First-principles data

crystal; method; remark; thermochemical reaction threshold ΔE(0 K) [eV]
the gas-phase ion-pair formation e⁻ + MnO3Cl → MnO3⁺ (rearranged) + Cl⁻ + e⁻; ωB97M-V//ωB97X-D3(BJ); "not checked against measurements; unsure, as CCSD(T) disagrees; the double hybrid and the other functionals disagree; spin-contaminated"; 8.69